r2SCAN+rVV10 run on SnMoO5 (C2/m) finished: calculated bandgap = 2.49 eV
r²SCAN run on Co3 O8 Pd5 (#166) finished: calculated bandgap = 0.00 eV
r²SCAN run on Au2 Ca1 Mn3 (#191) finished: calculated bandgap = 0.00 eV
r²SCAN run on Re (#167) finished: calculated bandgap = 0.00 eV [experiment: Re (P63/mmc): band gap 0 eV (a metal, no gap)]
GW (G0W0@HSE06) run on BaPtI4 (I4/mcm), start: HSE06 finished: calculated bandgap = 2.86 eV
r2SCAN+rVV10 run on Sc2TaS5 (P-1) finished: calculated bandgap = 0.14 eV
r²SCAN run on Ba1 Hf1 O6 W1 (#19) finished: calculated bandgap = 4.19 eV
HSE06 run on Al2 O6 W1 (#136) finished: calculated bandgap = 3.05 eV